Relaxed structures from a DFT study of Hf on W's site at the 1/2⟨111⟩ screw dislocation in W (Im-3m)

They can include metastable forms and reference structures, such as a clean host or a free molecule. Learned potentials proposed many of the starting structures, and made any amorphous part.

The defect in the dipole's cell (HfW692), relaxed in PBEsol with the first 510 atoms held:
693
Lattice="27.0911 -24.573 1.3645 27.0911 24.573 -1.3645 0 0 8.1959" pbc="T T T"
W 27.739 21.22 -1.048
W 14.846 12.286 -0.56
W 38.057 12.286 -0.622
W 18.725 10.058 -0.394
W 18.725 14.513 -0.394
W 34.188 14.516 -0.444
W 18.73 5.598 -0.292
W 22.596 7.825 -0.271
W 30.321 7.82 -0.297
W 26.46 10.053 -0.285
W 22.595 12.285 -0.315
W 30.324 12.285 -0.341
W 26.46 14.517 -0.285
W 22.596 16.746 -0.27
W 30.321 16.75 -0.297
W 26.457 5.587 -0.202
W 26.457 18.983 -0.201
W 30.312 21.222 -0.164
W 18.73 1.13 -0.056
W 9.648 3.382 -0.082
W 22.593 3.359 -0.137
W 26.447 1.117 -0.048
W 26.448 23.455 -0.047
W 9.663 7.834 0.073
W 18.719 -3.354 0.215
W 14.889 -1.138 0.218
W 13.558 5.616 0.33
W 13.552 10.061 0.293
W 4.501 -1.111 0.377
W 50.966 -1.122 0.412
W 36.767 14.515 0.355
W 14.84 -5.6 0.491
W 8.349 1.134 0.536
W 17.436 7.83 0.506
W 17.432 12.285 0.46
W 32.9 12.285 0.502
W 32.897 16.749 0.546
W 38.052 -10.062 0.614
W 4.494 3.365 0.618
W 21.306 10.056 0.584
W 29.036 10.053 0.603
W 25.172 12.285 0.616
W 21.306 14.514 0.584
W 29.035 14.518 0.603
W 13.577 1.143 0.677
W 17.444 3.369 0.681
W 21.307 5.595 0.679
W 29.031 5.586 0.688
W 25.172 7.822 0.658
W 25.172 16.748 0.659
W 21.307 18.976 0.68
W 29.031 18.985 0.689
W 10.966 -7.831 0.756
W 10.956 -3.378 0.835
W 25.167 3.355 0.781
W 25.166 21.217 0.783
W 21.302 1.125 0.865
W 8.365 5.604 0.854
W 7.092 -5.594 1.009
W 29.011 -3.359 1.044
W 17.446 -1.116 1.026
W 25.157 -1.118 0.955
W 25.147 -18.984 1.107
W 25.147 -5.588 1.108
W 21.292 -3.351 1.072
W 12.257 3.415 1.137
W 12.257 7.837 1.137
W 32.874 -18.973 1.198
W 21.283 -16.751 1.203
W 29.008 -16.746 1.177
W 25.144 -14.517 1.191
W 21.28 -12.286 1.248
W 29.009 -12.286 1.222
W 25.144 -10.054 1.192
W 21.283 -7.821 1.204
W 29.009 -7.825 1.177
W 49.684 -3.36 1.23
W 7.067 -1.116 1.246
W 32.879 -14.514 1.3
W 32.879 -10.059 1.301
W 17.422 -5.593 1.263
W 16.141 10.059 1.327
W 35.477 12.286 1.317
W 16.141 14.512 1.328
W 17.416 -10.056 1.35
W 13.556 -3.378 1.437
W 3.211 1.126 1.408
W 16.149 5.603 1.419
W 35.476 16.746 1.351
W 13.547 -12.287 1.528
W 36.758 -12.287 1.467
W 13.547 -7.831 1.515
W 20.017 7.828 1.501
W 23.884 10.054 1.53
W 31.611 10.053 1.461
W 20.015 12.285 1.454
W 27.748 12.285 1.518
W 23.884 14.516 1.531
W 31.611 14.518 1.461
W 20.017 16.743 1.502
W 10.935 1.141 1.594
W 7.069 3.37 1.591
W 23.882 5.591 1.617
W 27.747 7.82 1.56
W 27.747 16.75 1.561
W 23.882 18.98 1.618
W 31.605 18.983 1.552
W 40.643 -10.062 1.658
W 16.163 1.133 1.737
W 20.019 3.365 1.655
W 27.739 3.351 1.683
W 27.739 21.22 1.684
W 9.673 -5.6 1.781
W 23.876 1.121 1.778
W 27.728 -23.452 1.859
W 20.012 -1.111 1.896
W 27.729 -1.121 1.861
W 10.956 5.617 1.943
W 23.865 -21.221 1.955
W 27.721 -18.98 2.021
W 27.722 -5.591 2.021
W 23.865 -3.352 1.955
W 23.857 -16.751 2.078
W 31.587 -16.744 2.137
W 27.72 -14.516 2.108
W 23.856 -12.286 2.12
W 27.72 -10.055 2.108
W 23.857 -7.821 2.079
W 31.587 -7.828 2.138
W 19.999 -5.588 2.088
W 5.793 -3.355 2.058
W 16.145 -3.365 2.138
W 9.624 -1.138 2.056
W 38.057 12.286 2.11
W 19.993 -14.518 2.177
W 31.589 -12.286 2.185
W 19.993 -10.054 2.177
W 1.929 -1.114 2.218
W 14.85 7.834 2.201
W 14.846 12.286 2.172
W 35.463 -14.513 2.311
W 16.127 -12.286 2.321
W 35.463 -10.06 2.311
W 16.128 -7.826 2.288
W 5.783 1.13 2.329
W 52.247 1.117 2.321
W 18.725 10.058 2.338
W 18.725 14.513 2.338
W 34.188 14.516 2.288
W 14.865 3.382 2.354
W 18.73 5.598 2.44
W 30.321 7.82 2.435
W 26.46 10.053 2.447
W 22.595 12.285 2.417
W 30.324 12.285 2.391
W 26.46 14.517 2.447
W 30.321 16.75 2.435
W 39.348 -12.287 2.501
W 12.256 -10.059 2.502
W 12.257 -5.603 2.502
W 12.258 -1.144 2.499
W 26.457 5.587 2.53
W 22.596 7.825 2.461
W 22.596 16.746 2.462
W 26.457 18.983 2.531
W 9.648 3.382 2.65
W 22.593 3.359 2.595
W 30.312 21.222 2.568
W 18.73 1.13 2.676
W 26.447 1.117 2.684
W 26.448 23.455 2.685
W 22.584 -1.114 2.787
W 9.663 7.834 2.805
W 26.437 -21.217 2.856
W 8.368 -3.366 2.867
W 18.719 -3.354 2.947
W 26.438 -3.355 2.857
W 22.573 -18.986 2.95
W 30.297 -18.976 2.959
W 26.432 -16.749 2.979
W 22.568 -14.518 3.035
W 26.432 -12.285 3.023
W 22.568 -10.053 3.035
W 26.432 -7.823 2.98
W 22.573 -5.587 2.95
W 30.297 -5.596 2.959
W 14.889 -1.138 2.95
W 13.552 10.061 3.025
W 34.168 -16.743 3.132
W 30.298 -14.515 3.054
W 18.704 -12.286 3.137
W 30.298 -10.057 3.055
W 18.707 -7.823 3.093
W 4.501 -1.111 3.109
W 50.966 -1.122 3.144
W 13.558 5.616 3.062
W 36.767 14.515 3.087
W 34.172 -12.286 3.178
W 14.84 -5.6 3.223
W 17.436 7.83 3.238
W 17.432 12.285 3.192
W 32.9 12.285 3.234
W 38.052 -14.512 3.345
W 14.837 -10.058 3.283
W 38.052 -10.062 3.346
W 8.349 1.134 3.268
W 21.306 10.056 3.316
W 29.036 10.053 3.335
W 25.172 12.285 3.348
W 21.306 14.514 3.316
W 29.035 14.518 3.335
W 32.897 16.749 3.278
W 13.577 1.143 3.409
W 4.494 3.365 3.35
W 17.444 3.369 3.413
W 21.307 5.595 3.411
W 29.031 5.586 3.42
W 25.172 7.822 3.39
W 25.172 16.748 3.391
W 21.307 18.976 3.412
W 29.031 18.985 3.421
W 10.966 -7.831 3.488
W 25.167 3.355 3.513
W 25.166 21.217 3.515
W 10.956 -3.378 3.567
W 21.302 1.125 3.597
W 8.365 5.604 3.586
W 7.092 -5.594 3.741
W 25.157 -1.118 3.687
W 29.011 -21.213 3.774
W 25.147 -18.984 3.839
W 25.147 -5.588 3.84
W 21.292 -3.351 3.804
W 29.011 -3.359 3.776
W 17.446 -1.116 3.758
W 32.874 -18.973 3.93
W 21.283 -16.751 3.935
W 29.008 -16.746 3.909
W 25.144 -14.517 3.923
W 25.144 -10.054 3.924
W 21.283 -7.821 3.936
W 29.009 -7.825 3.909
W 12.257 3.415 3.869
W 12.257 7.837 3.869
W 32.879 -14.514 4.032
W 21.28 -12.286 3.98
W 29.009 -12.286 3.954
W 32.879 -10.059 4.033
W 17.422 -5.593 3.995
W 49.684 -3.36 3.962
W 7.067 -1.116 3.978
W 35.477 12.286 4.049
W 17.416 -10.056 4.082
W 3.211 1.126 4.14
W 16.141 10.059 4.059
W 16.141 14.512 4.06
W 35.476 16.746 4.083
W 36.758 -12.287 4.199
W 13.547 -7.831 4.247
W 13.556 -3.378 4.169
W 16.149 5.603 4.151
W 20.017 7.828 4.233
W 31.611 10.053 4.193
W 20.015 12.285 4.186
W 31.611 14.518 4.193
W 20.017 16.743 4.234
W 13.547 -12.287 4.26
W 10.935 1.141 4.326
W 7.069 3.37 4.323
W 23.882 5.591 4.349
W 27.747 7.82 4.292
W 23.884 10.054 4.262
W 27.748 12.285 4.25
W 23.884 14.516 4.263
W 27.747 16.75 4.293
W 31.605 18.983 4.283
W 40.643 -10.062 4.39
W 20.019 3.365 4.387
W 27.739 3.351 4.415
W 23.882 18.98 4.35
W 27.739 21.22 4.416
W 9.673 -5.6 4.513
W 16.163 1.133 4.469
W 23.876 1.121 4.51
W 27.728 -23.452 4.591
W 20.012 -1.111 4.628
W 27.729 -1.121 4.593
W 23.865 -21.221 4.687
W 23.865 -3.352 4.687
W 10.956 5.617 4.675
W 27.721 -18.98 4.753
W 23.857 -16.751 4.81
W 27.72 -14.516 4.84
W 27.72 -10.055 4.84
W 23.857 -7.821 4.811
W 19.999 -5.588 4.82
W 27.722 -5.591 4.753
W 5.793 -3.355 4.79
W 9.624 -1.138 4.788
W 38.057 12.286 4.842
W 31.587 -16.744 4.869
W 19.993 -14.518 4.909
W 23.856 -12.286 4.852
W 31.589 -12.286 4.917
W 19.993 -10.054 4.909
W 31.587 -7.828 4.87
W 16.145 -3.365 4.87
W 14.85 7.834 4.933
W 14.846 12.286 4.904
W 35.463 -14.513 5.043
W 35.463 -10.06 5.043
W 16.128 -7.827 5.02
W 1.929 -1.114 4.95
W 34.188 14.516 5.02
W 16.127 -12.286 5.053
W 5.783 1.13 5.061
W 52.247 1.117 5.053
W 14.865 3.382 5.086
W 18.725 10.058 5.07
W 22.595 12.285 5.149
W 30.324 12.285 5.123
W 18.725 14.513 5.07
W 39.348 -12.287 5.233
W 12.256 -10.059 5.234
W 12.257 -5.603 5.234
W 12.258 -1.144 5.231
W 18.73 5.598 5.172
W 22.596 7.825 5.193
W 30.321 7.82 5.167
W 26.46 10.053 5.179
W 26.46 14.517 5.179
W 22.596 16.746 5.194
W 30.321 16.75 5.167
W 22.593 3.359 5.327
W 26.457 5.587 5.262
W 26.457 18.983 5.263
W 30.312 21.222 5.3
W 18.73 1.13 5.408
W 26.447 1.117 5.416
W 9.648 3.382 5.382
W 26.448 23.455 5.417
W 22.584 -1.114 5.519
W 9.663 7.834 5.537
W 26.437 -21.217 5.588
W 8.368 -3.366 5.599
W 26.438 -3.355 5.589
W 22.573 -18.986 5.682
W 30.297 -18.976 5.691
W 26.432 -16.749 5.711
W 26.432 -7.823 5.712
W 22.573 -5.587 5.682
W 30.297 -5.596 5.691
W 18.719 -3.354 5.679
W 14.889 -1.138 5.682
W 22.568 -14.518 5.767
W 30.298 -14.515 5.786
W 26.432 -12.285 5.755
W 22.568 -10.053 5.767
W 30.298 -10.057 5.786
W 18.707 -7.823 5.825
W 4.501 -1.111 5.841
W 13.558 5.616 5.794
W 13.552 10.061 5.757
W 36.767 14.515 5.819
W 34.168 -16.743 5.864
W 18.704 -12.286 5.869
W 34.172 -12.286 5.91
W 50.966 -1.122 5.876
W 17.432 12.285 5.924
W 14.837 -10.058 6.015
W 14.84 -5.6 5.955
W 8.349 1.134 6
W 17.436 7.83 5.97
W 21.306 10.056 6.048
W 32.9 12.285 5.966
W 21.306 14.514 6.048
W 32.897 16.749 6.01
W 38.052 -14.512 6.077
W 38.052 -10.062 6.078
W 13.577 1.143 6.141
W 4.494 3.365 6.082
W 17.444 3.369 6.145
W 21.307 5.595 6.143
W 25.172 7.822 6.122
W 29.036 10.053 6.067
W 25.172 12.285 6.08
W 29.035 14.518 6.067
W 25.172 16.748 6.123
W 21.307 18.976 6.144
W 10.966 -7.831 6.22
W 25.167 3.355 6.245
W 29.031 5.586 6.152
W 29.031 18.985 6.153
W 25.166 21.217 6.247
W 10.956 -3.378 6.299
W 21.302 1.125 6.329
W 8.365 5.604 6.318
W 25.157 -1.118 6.419
W 29.011 -21.213 6.506
W 7.092 -5.594 6.473
W 21.292 -3.351 6.536
W 29.011 -3.359 6.508
W 17.446 -1.116 6.49
W 25.147 -18.984 6.571
W 29.008 -16.746 6.641
W 29.009 -7.825 6.641
W 25.147 -5.588 6.572
W 12.257 3.415 6.601
W 12.257 7.837 6.601
W 32.874 -18.973 6.662
W 21.283 -16.751 6.667
W 25.144 -14.517 6.655
W 21.28 -12.286 6.712
W 29.009 -12.286 6.686
W 25.144 -10.054 6.655
W 21.283 -7.821 6.668
W 17.422 -5.593 6.727
W 49.684 -3.36 6.693
W 7.067 -1.116 6.71
W 32.879 -14.514 6.764
W 17.416 -10.056 6.814
W 32.879 -10.059 6.765
W 16.141 10.059 6.791
W 35.477 12.286 6.781
W 16.141 14.512 6.792
W 35.476 16.746 6.815
W 36.758 -12.287 6.931
W 13.556 -3.378 6.901
W 3.211 1.126 6.872
W 16.149 5.603 6.883
W 31.611 10.053 6.925
W 20.015 12.285 6.918
W 31.611 14.518 6.926
W 13.547 -12.287 6.992
W 13.547 -7.831 6.979
W 20.017 7.828 6.965
W 27.747 7.82 7.024
W 23.884 10.054 6.994
W 27.748 12.285 6.982
W 23.884 14.516 6.995
W 20.017 16.743 6.966
W 27.747 16.75 7.025
W 31.605 18.983 7.016
W 40.643 -10.062 7.122
W 10.935 1.141 7.058
W 7.069 3.37 7.055
W 20.019 3.365 7.119
W 27.739 3.351 7.147
W 23.882 5.591 7.081
W 23.882 18.98 7.082
W 9.673 -5.6 7.245
W 16.163 1.133 7.201
W 23.876 1.121 7.242
W 27.728 -23.452 7.323
W 27.729 -1.121 7.325
W 23.865 -21.221 7.419
W 23.865 -3.352 7.419
W 20.012 -1.111 7.36
W 10.956 5.617 7.407
W 27.721 -18.98 7.485
W 23.857 -16.751 7.542
W 23.857 -7.821 7.543
W 27.722 -5.591 7.485
W 5.793 -3.355 7.522
W 9.624 -1.138 7.52
W 31.587 -16.744 7.601
W 19.993 -14.518 7.641
W 27.72 -14.516 7.572
W 23.856 -12.286 7.584
W 31.589 -12.286 7.649
W 19.993 -10.054 7.641
W 27.72 -10.055 7.572
W 31.587 -7.828 7.602
W 19.999 -5.588 7.552
W 16.145 -3.365 7.602
W 1.929 -1.114 7.682
W 14.85 7.834 7.665
W 35.463 -14.513 7.775
W 16.127 -12.286 7.785
W 35.463 -10.06 7.775
W 16.128 -7.827 7.752
W 5.783 1.13 7.793
W 52.247 1.117 7.785
W 14.865 3.382 7.819
W 39.348 -12.287 7.966
W 12.256 -10.059 7.966
W 12.257 -5.603 7.966
W 12.258 -1.144 7.963
W 26.437 -21.217 8.32
W 8.368 -3.366 8.331
W 26.438 -3.355 8.321
W 22.584 -1.114 8.251
W 22.573 -18.986 8.414
W 30.297 -18.976 8.423
W 26.432 -16.749 8.443
W 26.432 -7.823 8.444
W 22.573 -5.587 8.414
W 30.297 -5.596 8.423
W 22.568 -14.518 8.499
W 30.298 -14.515 8.518
W 26.432 -12.285 8.487
W 22.568 -10.053 8.499
W 30.298 -10.057 8.519
W 34.168 -16.743 8.596
W 18.704 -12.286 8.601
W 34.172 -12.286 8.642
W 18.707 -7.823 8.557
W 14.837 -10.058 8.748
W 38.052 -14.512 8.809
W 29.011 -21.213 9.238
W 34.187 10.056 -0.443
W 30.31 3.351 -0.163
W 44.515 5.596 -0.104
W 40.67 3.399 0.056
W 34.156 -3.374 0.227
W 38.005 -1.174 0.218
W 40.639 7.834 0.151
W 47.112 -3.367 0.289
W 43.263 -1.141 0.363
W 36.762 5.606 0.413
W 36.766 10.059 0.356
W 47.105 1.11 0.529
W 32.897 7.824 0.547
W 38.045 -5.622 0.576
W 36.663 1.137 0.69
W 32.881 3.354 0.695
W 47.092 5.59 0.722
W 41.942 -7.837 0.835
W 43.249 3.373 0.768
W 29.018 1.113 0.854
W 43.22 7.828 0.922
W 41.962 -3.39 0.991
W 32.87 -1.132 0.967
W 45.823 -5.602 1.074
Hf 39.347 1.128 1.135
W 39.348 5.612 1.137
W 39.348 10.06 1.137
W 32.872 -5.6 1.199
W 36.733 -3.39 1.283
W 45.825 -1.133 1.307
W 17.417 -14.514 1.351
W 36.753 -7.836 1.438
W 49.677 1.114 1.42
W 35.476 7.827 1.352
W 35.447 3.373 1.506
W 42.032 1.136 1.584
W 45.815 3.355 1.58
W 31.604 5.589 1.553
W 40.65 -5.623 1.697
W 31.59 1.111 1.746
W 44.527 -7.832 1.871
W 35.432 -1.141 1.912
W 41.934 5.607 1.861
W 41.929 10.059 1.919
W 31.583 -3.366 1.985
W 44.54 -3.374 2.048
W 40.691 -1.172 2.056
W 38.057 7.834 2.123
W 35.454 -5.605 2.22
W 48.395 -1.128 2.23
W 38.026 3.399 2.217
W 34.187 10.057 2.289
W 44.542 1.114 2.387
W 48.385 3.351 2.437
W 34.18 5.595 2.379
W 39.347 -7.84 2.502
W 39.344 -3.428 2.503
W 34.149 1.113 2.622
W 30.311 3.35 2.569
W 44.515 5.595 2.629
W 43.242 -5.607 2.786
W 30.301 -1.126 2.776
W 40.645 3.385 2.802
W 40.639 7.835 2.883
W 34.157 -3.372 2.959
W 47.112 -3.367 3.021
W 38.025 -1.149 2.953
W 18.708 -16.748 3.092
W 34.167 -7.832 3.134
W 43.267 -1.144 3.106
W 36.764 5.603 3.147
W 36.766 10.06 3.087
W 38.045 -5.62 3.308
W 47.109 1.111 3.262
W 32.896 7.824 3.279
W 36.714 1.14 3.422
W 32.882 3.354 3.428
W 43.239 3.37 3.505
W 47.091 5.589 3.454
W 41.942 -7.837 3.567
W 29.019 1.113 3.585
W 41.962 -3.388 3.725
W 32.87 -1.132 3.7
W 43.221 7.83 3.655
W 45.823 -5.603 3.806
W 32.873 -5.6 3.931
W 39.324 1.149 3.936
W 39.35 5.616 3.872
W 39.348 10.06 3.87
W 36.737 -3.384 4.015
W 45.824 -1.131 4.038
W 17.417 -14.516 4.082
W 35.474 7.831 4.084
W 36.753 -7.836 4.17
W 49.676 1.114 4.152
W 35.454 3.365 4.239
W 41.976 1.137 4.308
W 45.813 3.353 4.31
W 31.604 5.588 4.285
W 40.649 -5.62 4.428
W 31.589 1.11 4.479
W 44.528 -7.833 4.603
W 35.436 -1.136 4.64
W 41.934 5.607 4.589
W 31.584 -3.365 4.717
W 41.929 10.06 4.65
W 44.539 -3.374 4.781
W 40.676 -1.15 4.777
W 38.042 3.395 4.938
W 38.056 7.835 4.854
W 35.455 -5.605 4.951
W 48.396 -1.128 4.963
W 34.187 10.057 5.021
W 44.538 1.115 5.12
W 34.181 5.594 5.11
W 39.347 -7.84 5.234
W 39.348 -3.42 5.234
W 48.385 3.351 5.17
W 30.311 3.351 5.3
W 34.158 1.115 5.351
W 44.514 5.596 5.361
W 43.24 -5.606 5.518
W 30.3 -1.127 5.507
W 40.655 3.395 5.53
W 40.64 7.835 5.617
W 34.156 -3.374 5.69
W 38.02 -1.152 5.693
W 18.709 -16.748 5.824
W 47.111 -3.366 5.753
W 43.26 -1.136 5.83
W 36.766 10.06 5.82
W 34.167 -7.832 5.866
W 36.761 5.606 5.881
W 38.046 -5.619 6.041
W 47.106 1.11 5.992
W 32.896 7.823 6.011
W 36.72 1.136 6.162
W 32.883 3.353 6.16
W 43.242 3.366 6.231
W 47.091 5.59 6.186
W 41.942 -7.836 6.298
W 29.019 1.113 6.318
W 32.872 -1.13 6.432
W 43.221 7.831 6.386
W 45.823 -5.602 6.538
W 41.958 -3.384 6.455
W 39.372 1.149 6.531
W 39.345 5.616 6.598
W 39.348 10.06 6.601
W 32.873 -5.601 6.663
W 36.734 -3.388 6.745
W 17.417 -14.515 6.814
W 45.825 -1.132 6.77
W 35.475 7.829 6.815
W 36.753 -7.836 6.901
W 49.676 1.114 6.885
W 41.982 1.14 7.048
W 35.456 3.369 6.965
W 45.814 3.355 7.043
W 31.605 5.588 7.017
W 40.65 -5.62 7.161
W 31.587 1.111 7.208
W 44.528 -7.832 7.335
W 41.932 5.603 7.323
W 31.583 -3.366 7.448
W 35.429 -1.143 7.365
W 41.929 10.06 7.383
W 44.538 -3.373 7.511
W 40.671 -1.148 7.516
W 38.056 7.835 7.588
W 35.453 -5.607 7.683
W 48.394 -1.127 7.695
W 38.051 3.385 7.667
W 44.547 1.113 7.849
W 34.18 5.594 7.842
W 48.384 3.351 7.901
W 39.348 -7.84 7.966
W 39.351 -3.428 7.966
W 34.154 1.113 8.084
W 30.301 -1.126 8.24
W 43.241 -5.606 8.25
W 18.708 -16.748 8.556
W 34.168 -7.831 8.598
